Calculated properties

compound & case & theory & bond length averaged over the stretching bonds [Å] \\
\hline
low-cristobalite SiO₂(101) (single-silanol coverage: 4.9 nm⁻²) & band of the O-H stretch of weakly hydrogen-bonded OH bonded to Si (the lower in wavenumber of 2 such; 3 modes per cell) at the reacting site before the step O-SiMe3* + Al2Me6 → O-Al2Me5* + SiMe4 (earlier: SiMe3(NMe2) binds at O-H and loses NMe2 as HNMe2), in-plane cell area of 1.6 nm² & PBEsol & 0.984 \\